{"formula": "SnGe6Si", "sg": "I-42m", "case": "gap: own, wavelength: 365, period: 100, width: 30, height: 150", "xc": "r²SCAN, with independent particles", "n_film(365 nm)": 4.23, "film extinction coefficient at 365 nm": 2.44}
{"formula": "pyrite-type RuTe2", "case": "gap: own, wavelength: 365, period: 100, width: 30, height: 150", "xc": "r²SCAN, with independent particles", "n_film(365 nm)": 4.17, "film extinction coefficient at 365 nm": 2.80}